Computed values

Formula	Space group	Case	Method	Calculated Eg^dir [eV]
C₂N₂S	Pbca	(100)-plane biaxial strain: +2%	RS-DDH	6.691